WTe2, nanosheet, +1.5% uniaxial strain along a shortest lattice vector; DFT-PBE; electron affinity (EA): 3.7 eV
BiSbSe3, nanosheet; DFT-PBE; electron affinity (EA): 5.0 eV
MoWTe3S, nanosheet; DFT-PBEsol; electron affinity (EA): 3.8 eV
ZnSnBr6, nanosheet; DFT-PBE; electron affinity (EA): 5.2 eV
ScBCO, nanosheet, on the lattice of InBCO; DFT-PBEsol (remark: doubtful); electron affinity (EA): 4.3 eV
AgBiCl4, nanosheet, on the lattice of NaBiCl4; RPBE+D3; electron affinity (EA): 4.4 eV
Ga2SeS, nanosheet; DFT-HSE06 (remark: doubtful); electron affinity (EA): 3.5 eV
CuI, sheet, -1.5% uniaxial strain in its plane, at right angles to a shortest lattice vector; PBEsol+D3(BJ); electron affinity (EA): 2.5 eV
HfSSe, sheet; DFT (LDA) (remark: doubtful); electron affinity (EA): 5.2 eV
HSnPO3, nanosheet, +2.25% uniaxial strain in its plane, at right angles to a shortest lattice vector; SCAN; electron affinity (EA): 1.8 eV
ZrS2, nanosheet, +1.5% uniaxial strain along a shortest lattice vector; DFT-PBE; electron affinity (EA): 5.2 eV
Ga3Se2S, sheet; DFT-r2SCAN; electron affinity (EA): 3.8 eV
Sb2Se2Te, nanosheet, -1.6% biaxial strain in its plane; DFT-PBEsol (remark: doubtful); electron affinity (EA): 4.4 eV
GaS, nanosheet; HSEsol; electron affinity (EA): 3.6 eV
Ga4SeS5, sheet; PBEsol0; electron affinity (EA): 3.1 eV
MgBi2Se4, nanosheet; DFT-PBEsol; electron affinity (EA): 4.2 eV
GeSe, nanosheet; DFT (LDA); electron affinity (EA): 3.6 eV
InTe, sheet; DFT-PBEsol; electron affinity (EA): 4.0 eV
SnSe2, nanosheet, on the lattice of SnS2; PBE+D3(BJ); electron affinity (EA): 4.9 eV
HfSeTe, sheet; DFT-PBE; electron affinity (EA): 4.8 eV
Bi5SbSeTe8, nanosheet, +2% biaxial strain in its plane; MS2; electron affinity (EA): 4.8 eV
GeSSe, nanosheet, +3% biaxial strain in its plane; PBE+D3(BJ) (remark: doubtful); electron affinity (EA): 6.0 eV
As2S3, nanosheet, +2% uniaxial strain in its plane, at right angles to a shortest lattice vector; SCAN; electron affinity (EA): 3.9 eV
WSTe, nanosheet; DFT-PBE (remark: doubtful); electron affinity (EA): 3.1 eV